Calculated properties

| crystal | space group | case | functional | result | measured |
|---|---|---|---|---|---|
| Fe₂Ga₂S₅ | #164 | scheme: MBD-FI, parts: layers | HSE06+TS (on r²SCAN+rVV10's structures) | E_exf (HSE06+TS) 23.4 meV Å⁻² | - |
| B2 ScMg | Pm-3m | (110) surface | DFT-r2SCAN | specific surface energy 1.18 J/m^2 | - |
| Zn₂Si₂AsP₃ | #5 | - | r²SCAN, harmonic | r2SCAN-calculated lowest optical vibrational frequency at Γ (minus sign for imaginary modes) 100 1/cm; ω_max(Γ) (r2SCAN, no LO-TO splitting) 484 1/cm; r2SCAN frequency of the softest cell-doubling mode (imaginary shown as negative) 77 1/cm; r2SCAN imaginary soft-mode frequency (most negative value, 0 if none) 0 1/cm; upper limit of the r2SCAN phonon spectrum 505 1/cm; average phonon frequency ⟨ω⟩ calculated with r2SCAN 270 1/cm | - |
| SmThN₂ (10-14) surface | #166 | - | RPBE | ΔE_H (RPBE) -0.10 eV | - |
| HgInPSe | R3m | - | DFT-HSE06 | calculated bandgap energy 0.60 eV | - |
| CuRhTe₄ | #14 | - | DFT-r2SCAN | ΔH_f -0.26 eV/atom | - |
| Ag3Au4 | Immm | (110) surface | DFT-r2SCAN | specific surface energy 0.91 J/m^2 | - |
| Na₃MoO₄ | #13 | - | r²SCAN+U | ΔH_f -1.99 eV/atom | - |
| BaMn2Fe4O11 | Cc | - | r²SCAN+U | volume 10.9 A^3/atom | - |
| HgAsO₃ (10-11) surface | #162 | - | DFT-r2SCAN | specific surface energy 0.50 J/m^2 | - |
| Ni2PtSn4 | R-3m | - | r²SCAN+rVV10 | calculated density 9.90 g/cm³; E_compound − E_competing phases -2 meV atom⁻¹; cohesive energy E_c 4.59 eV/atom; D(E_F) 0.30 per eV per atom | - |
| wurtzite AlN | #186 | - | DFT-HSE06 | ΔH_f -1.51 eV/atom | formation enthalpy = -318 kJ/mol, or -1.65 eV/atom (hexagonal, 298.15 K) |